Calculated properties

At the DFT-PBEsol level, Tl2MnSnSe4 in I-42m shows a bulk modulus K of 30 GPa.

According to BEEF-vdW, ZnI2 in P-3m1 (on the lattice of ZnAt2) (remark: without LO-TO splitting) has a highest optical phonon frequency at Γ of 140 cm-1.

At the DFT-HSE06 level, Cu1 In1 Si1 Te4 in I-4, tetragonal shows a calculated E_gap of 1.90 eV.

At the PET-OMAD-S (machine-learned potential) level, Ca4PbTe5 in I4/mmm (+3.6% shear strain between [100] and [001]) shows a strain energy per atom of 2.018 meV per atom and a shear stress of 0.564 GPa.

At the vdW-DF3-opt1 level, CaMg3Se4 in Cm (-3.6% uniaxial strain along [010]) shows an atomic volume of 27.7 A^3/atom.

According to revTPSS, α-tungsten diphosphide (ε_[100] = +3%, uniaxial) has a N(E) within ~0.2 eV of E_F of 0.319 states/eV per atom.

At the r2SCAN+D3(BJ) level, ZrSn2Se6 in R-3 shows a length of lattice vector a of 6.631 angstrom, a c lattice constant of 18.77 angstrom, a calculated density of 5.592 g/cm^3 and a ⟨d_NN⟩ of 2.710 angstrom.

According to DFT-PBEsol, Cs3 O2 P1 S2 in Imm2, orthorhombic has a conduction-band effective mass of 0.40 m_0.